DFT results

PET-OMAD-S (machine-learned potential) gives monoclinic As3P2SbY6 [#8] a volume of 23.9 Å³/atom.
r2SCAN gives Ni2Ge3O8 [C2/m] a volume of 10.2 Å³/atom.
r2SCAN predicts that tetragonal Co2Nb2TiW [#107] has a volume of 14.7 Å³/atom.
PBEsol gives K2PtIBr3 [Amm2] a volume of 34.8 Å³/atom.
PBEsol predicts that Co3Al [Fm-3m] has a volume of 11.0 Å³/atom.
PBEsol predicts that monoclinic CdMg5S6 [#12] has a volume of 17.8 Å³/atom.
HSE06 gives BeGaSiN3 [Cc] a volume of 9.2 Å³/atom.
r2SCAN predicts that triclinic Cd2Hg3S5TeZn [#1] has a volume of 26.1 Å³/atom.